Calculated properties

formula, space group, functional, result
orthorhombic Al2La8Zn, Immm, r²SCAN, ρλ along the worst axis 26.3 ×10⁻¹⁶ Ω m²
C17H14Cl2O4, P-1, HSE06, calculated energy band gap 5.00 eV
monoclinic SSiTe2Y4, P2/m, r²SCAN+rVV10, ω_p 3.46 eV; r.m.s. Fermi speed 5.68 ×10⁵ m/s; interconnect figure of merit ρλ 24.5 ×10⁻¹⁶ Ω m²; smallest intraband plasma frequency 2.46 eV; maximum plasma energy ħω_p 4.03 eV; ρλ along the most favorable axis 18.9 ×10⁻¹⁶ Ω m²
monoclinic AuRhS2, C2/c, r²SCAN, hole mass parallel to the c-axis 0.20 m_0; hole effective mass along the b axis 2.7 m_0; hole effective mass perpendicular to the bc plane 8.2 m_0